Relaxed structures from a DFT study of interstitial Li at the In core of the perfect 60° dislocation in InP (F-43m)

They can include metastable forms and reference structures, such as a clean host or a free molecule. Learned potentials proposed many of the starting structures, and made any amorphous part.

The defect in the dipole's cell (In288LiP288, charge +1), relaxed in r2SCAN:
577
Lattice="19.6787 -20.5315 -0.9592 23.5939 20.5315 0.4259 0 0 16.707" pbc="T T T"
P 23.928 -3.835 -0.06
In 19.047 -2.965 -0.064
P 16.708 -3.872 0.043
In 26.331 -2.967 -0.049
P 21.704 -7.248 0.128
P 29.092 -7.176 0.135
In 24.1 -6.392 0.1
P 31.579 -3.531 0.099
P 21.513 -17.525 0.214
In 23.97 -16.655 0.207
P 24.13 -14.085 0.228
In 26.574 -13.265 0.237
P 26.619 -10.672 0.198
In 21.771 -9.808 0.204
In 16.904 -6.409 0.211
In 31.549 -6.159 0.241
P 11.416 -0.618 0.243
In 16.808 -16.668 0.274
P 16.947 -14.115 0.342
In 19.342 -13.232 0.267
P 19.375 -10.676 0.265
In 29.041 -9.841 0.276
In 14.621 -9.835 0.402
P 14.549 -7.307 0.414
In 34.219 -2.866 0.419
P 12.243 -10.699 0.54
In 12.058 -3.072 0.46
In 9.824 -6.604 0.646
P 42.135 -0.455 0.588
In 37.474 0.453 0.621
P 34.999 -0.394 0.7
P 7.409 -7.319 0.771
P 9.8 -4.117 0.806
P 38.001 2.971 0.774
In 5.353 -2.925 0.935
In 33.448 4.082 0.946
In 35.857 7.318 0.894
P 33.44 6.586 1.006
P 6.035 -0.438 1.146
In 1.316 0.474 1.109
P 31.09 3.198 1.072
In 31.016 10.698 1.111
In 8.566 0.39 1.167
P 9.21 2.907 1.197
In 28.659 7.366 1.179
P 28.618 9.889 1.212
In 11.789 3.605 1.277
P 11.773 6.266 1.258
P 26.311 6.434 1.307
In 14.195 7.197 1.325
P 14.226 9.821 1.282
P 21.486 9.821 1.345
In 16.664 10.678 1.332
In 23.885 10.702 1.31
P 16.722 13.263 1.336
P 23.948 13.259 1.349
In 26.343 14.162 1.301
P 16.855 2.962 1.444
In 26.445 3.892 1.359
P 19.115 6.397 1.384
In 21.52 7.259 1.372
In 19.176 14.105 1.37
P 19.399 16.666 1.44
P 26.539 16.71 1.398
In 21.861 17.557 1.442
P 14.919 -0.548 1.466
P 24.106 2.971 1.47
In 19.261 3.83 1.473
In 17.259 0.41 1.632
P 22.159 -0.452 1.723
P 29.319 -0.403 1.717
In 24.52 0.441 1.714
P 20.279 -3.841 2.044
In 22.656 -2.977 2.005
In 31.421 0.876 2.025
P 27.681 -3.791 2.067
In 15.497 -2.997 2.113
In 30.117 -2.869 2.13
P 25.37 -7.239 2.19
In 20.481 -6.39 2.212
In 27.778 -6.36 2.237
In 20.354 -16.651 2.309
P 20.52 -14.092 2.35
In 22.935 -13.227 2.318
P 22.983 -10.66 2.294
P 30.284 -10.726 2.339
In 25.398 -9.813 2.287
P 18.106 -7.267 2.3
P 32.737 -7.15 2.319
P 17.934 -17.559 2.354
In 15.804 -13.223 2.441
In 18.185 -9.813 2.358
P 15.805 -10.686 2.479
In 13.359 -6.468 2.516
In 35.213 -6.371 2.465
P 13.218 -3.947 2.527
P 35.394 -3.795 2.512
In 11.048 -9.896 2.645
In 37.915 -2.978 2.574
P 11.013 -7.389 2.717
P 38.562 -0.472 2.702
In 41.017 0.444 2.683
In 34.045 0.699 2.833
In 6.283 -6.431 2.877
In 8.771 -3.166 2.923
In 36.949 3.935 2.876
P 6.369 -3.896 3.005
P 34.556 3.178 3.012
P 37.011 6.46 2.967
In 32.258 7.39 3.111
P 2.441 -0.419 3.195
In 4.912 0.469 3.229
In 29.915 4.064 3.173
P 32.217 9.9 3.183
P 9.521 -0.723 3.287
P 5.475 3.001 3.254
In 7.984 3.797 3.282
P 8.101 6.386 3.287
P 29.868 6.57 3.254
In 10.565 7.177 3.34
In 27.444 10.738 3.313
In 13.006 10.755 3.339
In 13.552 0.262 3.428
P 13.134 2.849 3.388
P 15.453 6.373 3.431
In 25.113 7.292 3.399
P 17.866 9.817 3.426
P 25.067 9.841 3.392
In 20.287 10.675 3.436
P 27.478 13.274 3.377
In 22.779 14.123 3.445
P 27.645 3.024 3.453
In 15.552 3.783 3.502
In 22.893 3.851 3.547
P 22.734 6.405 3.463
In 17.877 7.238 3.463
P 20.36 13.241 3.456
P 23.005 16.679 3.523
In 25.428 17.599 3.498
P 20.514 2.976 3.58
P 25.759 -0.461 3.835
P 18.54 -0.449 3.763
In 20.911 0.433 3.776
In 28.074 0.516 3.767
P 23.932 -3.838 4.116
In 19.048 -2.966 4.112
In 26.339 -2.977 4.123
P 16.709 -3.872 4.219
P 21.71 -7.248 4.303
P 29.093 -7.182 4.317
In 24.112 -6.396 4.272
P 31.575 -3.552 4.273
P 21.513 -17.524 4.391
In 23.971 -16.652 4.384
P 24.134 -14.083 4.404
In 26.578 -13.255 4.411
In 19.342 -13.232 4.444
P 19.375 -10.676 4.442
P 26.639 -10.665 4.373
In 21.77 -9.808 4.382
In 29.069 -9.798 4.405
In 16.904 -6.409 4.389
In 31.517 -6.203 4.378
P 11.416 -0.618 4.42
In 16.807 -16.669 4.451
P 16.947 -14.115 4.519
In 14.621 -9.835 4.579
P 14.549 -7.307 4.591
In 12.058 -3.072 4.637
In 34.207 -2.872 4.592
P 12.242 -10.699 4.716
In 9.823 -6.604 4.823
P 42.136 -0.455 4.765
In 37.472 0.452 4.798
P 7.408 -7.319 4.948
P 34.997 -0.398 4.878
P 9.799 -4.117 4.983
P 38 2.97 4.951
In 5.353 -2.925 5.112
In 33.448 4.082 5.123
In 35.857 7.318 5.071
P 31.091 3.198 5.248
P 33.44 6.586 5.183
P 6.035 -0.439 5.322
In 8.566 0.39 5.345
In 1.316 0.475 5.286
In 31.016 10.698 5.288
P 9.21 2.905 5.374
P 11.774 6.257 5.436
In 28.659 7.366 5.356
P 14.208 9.835 5.437
P 28.618 9.889 5.388
In 11.791 3.604 5.456
In 26.445 3.892 5.535
P 26.311 6.434 5.483
In 14.187 7.214 5.499
In 21.519 7.259 5.549
P 21.486 9.821 5.523
In 16.647 10.681 5.505
In 23.885 10.702 5.488
P 16.728 13.266 5.511
P 23.948 13.259 5.526
In 19.176 14.105 5.549
In 26.343 14.161 5.478
P 14.919 -0.549 5.641
P 16.854 2.962 5.621
P 24.106 2.969 5.646
In 19.261 3.831 5.649
P 19.115 6.397 5.561
P 19.401 16.666 5.617
P 26.54 16.71 5.575
In 21.861 17.558 5.62
In 17.259 0.41 5.808
P 22.16 -0.454 5.899
P 29.32 -0.405 5.892
In 24.522 0.437 5.888
P 20.28 -3.841 6.22
P 27.679 -3.792 6.247
In 22.659 -2.979 6.179
In 31.421 0.875 6.201
In 15.497 -2.997 6.289
In 30.116 -2.876 6.296
P 25.372 -7.236 6.37
In 20.485 -6.391 6.386
In 27.789 -6.368 6.388
P 17.934 -17.559 6.53
In 20.353 -16.651 6.485
P 20.52 -14.092 6.526
In 22.935 -13.226 6.492
P 22.987 -10.659 6.469
P 30.279 -10.718 6.494
In 18.184 -9.813 6.534
In 25.404 -9.811 6.451
P 18.109 -7.266 6.476
P 32.73 -7.151 6.481
In 15.804 -13.223 6.618
In 35.204 -6.374 6.633
P 15.804 -10.686 6.655
In 13.358 -6.468 6.692
P 13.218 -3.948 6.703
P 35.391 -3.797 6.685
In 37.912 -2.979 6.749
In 11.048 -9.896 6.821
P 11.012 -7.389 6.894
P 38.562 -0.473 6.878
In 41.016 0.444 6.859
In 34.046 0.699 7.008
In 6.282 -6.431 7.054
In 8.771 -3.166 7.1
In 36.949 3.935 7.052
P 37.011 6.46 7.144
P 6.369 -3.897 7.182
P 34.556 3.178 7.189
In 29.915 4.064 7.349
In 32.258 7.39 7.287
P 2.442 -0.419 7.371
In 4.912 0.47 7.405
P 5.476 3.001 7.43
P 29.868 6.57 7.43
P 32.217 9.9 7.36
P 9.521 -0.724 7.464
In 7.985 3.8 7.457
P 8.102 6.388 7.46
In 10.565 7.187 7.508
In 27.445 10.738 7.489
In 13.004 10.755 7.508
In 13.554 0.26 7.605
P 13.136 2.845 7.565
P 27.645 3.025 7.629
P 15.45 6.378 7.602
P 22.735 6.405 7.639
In 17.874 7.241 7.639
In 25.113 7.292 7.576
P 17.861 9.818 7.597
P 25.067 9.84 7.569
In 20.283 10.675 7.611
P 20.363 13.24 7.633
P 27.477 13.274 7.554
In 22.781 14.123 7.622
In 15.55 3.787 7.676
In 22.893 3.85 7.722
P 23.006 16.679 7.7
In 25.428 17.599 7.675
P 20.514 2.975 7.756
P 18.54 -0.45 7.939
In 28.072 0.516 7.939
P 25.759 -0.461 8.012
In 20.911 0.433 7.951
P 23.931 -3.838 8.294
In 19.047 -2.966 8.287
In 26.337 -2.977 8.295
In 24.112 -6.397 8.444
P 16.708 -3.872 8.396
P 31.575 -3.552 8.445
P 26.638 -10.665 8.544
P 21.711 -7.248 8.481
P 29.093 -7.182 8.494
In 31.516 -6.202 8.535
P 21.513 -17.524 8.568
In 16.807 -16.669 8.628
In 23.971 -16.653 8.56
P 24.134 -14.083 8.58
In 26.577 -13.255 8.581
In 19.341 -13.232 8.62
P 19.374 -10.676 8.618
In 21.769 -9.808 8.554
In 29.068 -9.798 8.557
In 16.903 -6.409 8.564
P 11.417 -0.619 8.596
P 16.947 -14.116 8.695
In 14.621 -9.836 8.756
P 14.548 -7.307 8.767
In 12.058 -3.073 8.814
In 34.207 -2.872 8.763
P 12.242 -10.699 8.893
P 42.136 -0.455 8.941
In 9.823 -6.604 9
In 37.472 0.452 8.973
P 7.408 -7.319 9.125
P 34.998 -0.399 9.053
P 38 2.97 9.127
P 9.8 -4.117 9.16
In 35.857 7.318 9.248
In 5.352 -2.925 9.289
In 33.449 4.082 9.299
P 31.09 3.199 9.425
P 33.44 6.586 9.36
P 6.034 -0.439 9.499
In 8.565 0.39 9.521
In 1.316 0.475 9.463
P 9.21 2.905 9.549
In 28.659 7.366 9.532
In 31.016 10.698 9.465
In 11.791 3.604 9.63
P 11.774 6.256 9.605
P 14.208 9.834 9.61
P 28.618 9.889 9.565
In 26.445 3.892 9.712
P 19.115 6.397 9.735
P 26.311 6.434 9.66
In 14.187 7.213 9.673
In 21.519 7.259 9.724
P 21.486 9.821 9.697
In 16.647 10.681 9.679
In 23.884 10.702 9.663
P 16.727 13.265 9.68
P 23.947 13.259 9.704
In 19.176 14.104 9.722
In 26.342 14.161 9.655
P 14.919 -0.548 9.82
P 16.855 2.962 9.795
P 24.106 2.971 9.823
In 19.261 3.831 9.825
P 19.401 16.666 9.791
P 26.539 16.71 9.752
In 21.861 17.557 9.795
In 17.259 0.41 9.984
P 22.159 -0.452 10.075
P 29.317 -0.401 10.068
In 24.52 0.441 10.062
P 20.278 -3.841 10.397
P 27.679 -3.791 10.428
In 22.655 -2.977 10.353
In 31.422 0.876 10.377
In 27.779 -6.364 10.543
In 15.497 -2.997 10.466
In 30.114 -2.868 10.461
P 22.981 -10.66 10.644
P 30.285 -10.729 10.647
In 25.395 -9.814 10.615
P 25.369 -7.238 10.551
P 32.738 -7.15 10.641
In 20.48 -6.391 10.56
P 17.934 -17.559 10.707
In 20.353 -16.651 10.661
P 20.519 -14.093 10.702
In 22.934 -13.228 10.667
In 18.185 -9.813 10.711
P 18.105 -7.267 10.652
In 15.804 -13.223 10.794
P 15.805 -10.686 10.832
In 35.213 -6.371 10.802
In 13.359 -6.468 10.869
P 13.218 -3.948 10.88
P 35.393 -3.796 10.859
In 37.915 -2.978 10.923
In 11.048 -9.896 10.998
In 41.017 0.444 11.035
P 11.013 -7.389 11.07
P 38.563 -0.473 11.054
In 6.283 -6.43 11.231
In 34.047 0.699 11.182
In 36.949 3.935 11.229
In 8.771 -3.165 11.277
P 37.011 6.46 11.321
P 6.369 -3.896 11.359
P 34.556 3.178 11.366
P 2.441 -0.419 11.548
In 29.915 4.065 11.525
In 32.259 7.39 11.464
P 32.217 9.9 11.537
P 9.521 -0.722 11.641
In 4.911 0.469 11.582
P 5.475 3.001 11.606
In 7.984 3.797 11.631
P 8.1 6.386 11.634
P 29.868 6.571 11.607
P 13.134 2.849 11.743
In 10.565 7.175 11.676
P 25.067 9.84 11.745
In 27.444 10.738 11.666
In 13.007 10.756 11.679
P 27.478 13.274 11.731
In 13.553 0.262 11.783
P 27.645 3.025 11.806
P 15.454 6.373 11.774
P 22.734 6.405 11.816
In 17.877 7.239 11.815
In 25.113 7.292 11.752
P 17.866 9.817 11.769
In 20.287 10.675 11.786
P 20.359 13.241 11.81
In 22.778 14.123 11.8
P 20.514 2.976 11.933
In 15.552 3.783 11.852
In 22.893 3.851 11.899
P 23.005 16.679 11.876
In 25.428 17.599 11.852
P 18.54 -0.449 12.116
In 20.91 0.434 12.128
In 28.073 0.517 12.118
P 25.756 -0.454 12.188
P 23.927 -3.834 12.469
In 19.047 -2.965 12.465
In 26.329 -2.967 12.469
In 24.098 -6.392 12.617
P 16.708 -3.872 12.573
P 31.578 -3.526 12.619
P 21.512 -17.525 12.745
In 23.969 -16.656 12.737
P 26.612 -10.676 12.719
In 29.033 -9.852 12.681
In 21.77 -9.808 12.732
P 21.702 -7.248 12.656
P 29.098 -7.186 12.685
In 16.903 -6.409 12.741
In 31.548 -6.154 12.67
In 16.808 -16.668 12.804
P 24.129 -14.086 12.756
In 26.572 -13.268 12.755
In 19.342 -13.232 12.796
P 19.375 -10.676 12.795
P 11.416 -0.618 12.773
P 16.947 -14.115 12.872
In 14.621 -9.835 12.932
P 14.549 -7.307 12.944
In 34.22 -2.866 12.939
In 12.059 -3.073 12.99
P 12.243 -10.699 13.07
P 42.135 -0.455 13.118
In 37.476 0.453 13.15
In 9.824 -6.604 13.177
P 35 -0.395 13.23
P 7.408 -7.319 13.301
P 9.8 -4.117 13.337
P 38.001 2.971 13.304
In 35.858 7.318 13.424
In 5.353 -2.925 13.466
In 33.448 4.083 13.476
P 33.44 6.586 13.537
In 1.315 0.474 13.64
P 31.09 3.2 13.602
In 31.016 10.698 13.641
P 6.035 -0.438 13.675
In 8.566 0.391 13.698
P 9.21 2.908 13.726
In 28.659 7.366 13.709
P 28.618 9.889 13.742
In 11.79 3.606 13.81
P 11.773 6.267 13.785
P 26.311 6.435 13.837
In 14.196 7.199 13.848
P 14.226 9.821 13.767
In 23.885 10.702 13.84
In 26.343 14.162 13.832
In 26.445 3.892 13.889
P 19.115 6.397 13.912
In 21.52 7.259 13.901
P 21.486 9.821 13.874
In 16.663 10.677 13.853
P 16.72 13.263 13.857
P 23.947 13.259 13.88
In 19.174 14.105 13.902
P 26.539 16.71 13.929
P 14.919 -0.548 13.996
P 16.855 2.962 13.972
P 24.106 2.972 14
In 19.261 3.83 14.002
P 19.399 16.666 13.968
In 21.86 17.557 13.972
P 29.319 -0.403 14.247
In 17.259 0.41 14.162
In 24.519 0.441 14.242
P 22.159 -0.452 14.253
In 22.655 -2.976 14.533
P 20.278 -3.84 14.574
P 27.673 -3.767 14.599
In 15.497 -2.997 14.643
In 31.422 0.878 14.552
P 25.346 -7.238 14.723
In 20.48 -6.39 14.74
In 27.729 -6.326 14.738
In 30.118 -2.869 14.65
In 20.353 -16.651 14.839
In 22.934 -13.227 14.846
P 22.985 -10.66 14.823
P 30.277 -10.676 14.847
In 25.4 -9.812 14.807
Li 30.299 -8.066 14.794
P 18.105 -7.267 14.83
P 32.711 -7.155 14.834
P 17.934 -17.559 14.884
P 20.519 -14.092 14.88
In 18.185 -9.813 14.888
In 15.804 -13.223 14.971
P 15.805 -10.686 15.009
In 13.359 -6.468 15.046
In 35.227 -6.373 14.989
P 35.386 -3.798 15.039
P 13.218 -3.947 15.057
In 37.915 -2.98 15.103
In 11.048 -9.896 15.175
P 11.013 -7.389 15.247
P 38.561 -0.474 15.232
In 41.016 0.443 15.213
In 6.283 -6.43 15.408
In 34.046 0.7 15.36
In 36.95 3.935 15.406
P 6.369 -3.896 15.535
In 8.771 -3.166 15.453
P 34.556 3.179 15.542
P 37.011 6.46 15.498
In 32.259 7.39 15.641
P 2.442 -0.418 15.725
In 29.915 4.065 15.703
P 32.217 9.9 15.714
P 9.521 -0.723 15.817
In 4.913 0.471 15.759
P 5.478 3.004 15.784
In 7.988 3.801 15.81
P 8.1 6.397 15.814
P 29.868 6.571 15.784
In 27.444 10.738 15.843
P 13.135 2.848 15.919
In 10.566 7.174 15.863
In 25.113 7.292 15.929
P 25.067 9.841 15.922
In 13.083 10.693 15.866
P 27.478 13.275 15.907
In 13.554 0.261 15.959
P 27.645 3.025 15.983
In 15.553 3.782 16.03
P 15.454 6.374 15.956
P 22.734 6.405 15.993
In 17.878 7.238 15.993
P 17.865 9.816 15.951
In 20.288 10.675 15.964
P 20.361 13.24 15.986
In 22.78 14.123 15.976
In 25.428 17.599 16.028
P 20.514 2.976 16.11
In 22.893 3.851 16.076
P 23.005 16.679 16.053
P 18.54 -0.449 16.293
In 20.91 0.434 16.307
In 28.074 0.516 16.297
P 25.757 -0.454 16.367
